Computed values

SnWTe4 [P2/m]; LDA (VWN); density of states within about 0.2 eV of the Fermi level: 0.523 states/eV per atom
Al3P2As [P3m1], +1% uniaxial strain along [0001]; HSE06@PBE; theoretical band gap: 1.99 eV
ZrWMo2N4 [P2/m], +2% biaxial strain in the (010) plane; PET-MAD-S 1.6 (machine-learned potential); volume: 10.8 Å³/atom
Ga6AlSb2As5 [Cm]; mBJ; mean electron mass: 0.07 m_e
CsCuF2 [R-3m]; GGA-PBE; density: 5.354 g/cm³; mean distance to the nearest neighbour: 2.526 Å; lattice constant a: 3.780 Å; lattice constant c: 17.63 Å; mean distance from the Cu site to its 6 nearest neighbours: 2.387 Å
ReSSe, nanosheet; revPBE (remark: doubtful); work function: 4.09 eV
SnSi3 [Fmm2], +3% uniaxial strain along [001]; GGA-PBEsol; lattice constant a: 4.000 Å; lattice constant b: 9.478 Å; lattice constant c: 10.47 Å; density: 3.396 g/cm³; mean distance to the nearest neighbour: 2.425 Å; shortest distance from Sn to its first shell of neighbours: 2.565 Å
AuSbV2O7 [C2], +3% biaxial strain in the (001) plane, other dimensions held; LDA+U (remark: doubtful); hole mass (harmonic mean over directions): 1.820 m_e